Simulation summary

r²SCAN run on amorphous phase of InGaZnO4 (270 K/ps quench), Ga atom (bonded to 4 O; 3.58 Å from the defect) at an O vacancy holding one H (charge -1; as H on metal; the missing O was bonded to 2 In and 1 Ga; nearest metals Ga at 1.6 Å, In at 2.1 Å, In at 2.7 Å, Ga at 3.5 Å and Ga at 3.6 Å) (remark: such values missed their lab check; a learned potential made the glass; it may ionize in a larger cell; metals trap two of the electrons, and in HSE06 such forms are almost never as stable as charge +1) finished: ⁷¹Ga quadrupolar coupling constant C_Q = -9.1 MHz, EFG asymmetry parameter η = 0.50